Task: estimate the SevenNet-l3i5 (machine-learned potential) result for the (110) surface of TiRuNiAl (P4mm) (6.4 Å film).
Answer: surface energy 1.67 J/m2

Q: What does revTPSS give for the (110) surface of AlInN<sub>2</sub> (P4/mmm) (4.4 Å thick film) (remark: doubtful: it includes the strain energy of another functional's geometry)?
A: The surface energy is 0.83 J/m2.

Task: estimate the WC result for the (111) surface of Cu<sub>3</sub>Ni (Pm-3m) (6.1 Å thick film) (remark: doubtful: it includes the strain energy of another functional's geometry).
Answer: surface energy 1.76 J/m2

Task: estimate the GGA-PBEsol result for the (100) surface of IrCo<sub>6</sub> (C2/m) (12.4 Å thick film).
Answer: surface energy 2.56 J/m2

Q: What does MACE-MPA-0 (machine-learned potential) give for the (10-10) surface of Hf2ZrCN2 (P-3m1) (5.6 Å film)?
A: The surface energy is 2.70 J/m2.

Task: estimate the r2SCAN+SOC result for the (110) surface of WCuAl<sub>4</sub> (Cmme) (6.7 Å thick film) (remark: doubtful: it includes the strain energy of another functional's geometry).
Answer: surface energy 1.51 J/m2

Task: estimate the WC result for the (100) surface of D022 VAl<sub>3</sub> (I4/mmm) (7.5 Å thick film) (remark: doubtful: it includes the strain energy of another functional's geometry).
Answer: surface energy 2.06 J/m2

Q: What does PET-MAD-S 1.6 (machine-learned potential) give for the (010) surface of CdAl<sub>2</sub>SnSb<sub>4</sub> (Cm) (9.0 Å thick film)?
A: The surface energy is 0.54 J/m2.

Q: What does MACE-MPA-0+D3(BJ) (machine-learned potential) give for the (0001) surface of α-quartz SiO2 (P3221) (12.7 Å film)?
A: The surface energy is 2.38 J/m2.
In the lab, SiO2 (quartz, P3121) shows a mean surface energy of 0.78 J/m² (powder).

Q: What does r²SCAN give for the (100) surface of HfNbNO<sub>3</sub> (P2<sub>1</sub>) (14.9 Å thick film)?
A: The surface energy is 1.49 J/m2.

Q: What does GGA-PBE give for the (010) surface of AgSe (C2/c) (6.2 Å thick film) (remark: doubtful: it includes the strain energy of another functional's geometry)?
A: The surface energy is 0.57 J/m2.

Q: What does rev-vdW-DF2 give for the (001) surface of monoclinic Ga<sub>2</sub>O<sub>3</sub> (22.3 Å thick film) (remark: doubtful: it includes the strain energy of another functional's geometry)?
A: The surface energy is 1.46 J/m2.